DFT results

compound; symmetry; functional; volume [A^3/atom]
ZrPtZnIn; Imm2; DFT (r2SCAN); 17.9